Simulation summary

According to LAK on r2SCAN geometries, an O atom (bonded to 2 In and 1 Zn; 3.15 Å from the defect) at an O vacancy (charge 0; the missing O was bonded to 1 In and 2 Zn; nearest metals Zn at 1.6 Å, In at 1.8 Å, Zn at 2.1 Å, Zn at 3.8 Å and In at 4.0 Å) in low-density non-crystalline InGaZnO4 (mass density 5.24 g/cm³) (remark: such values missed their lab check; a learned potential made the glass) has a ¹⁷O quadrupolar coupling constant C_Q of 6.20 MHz.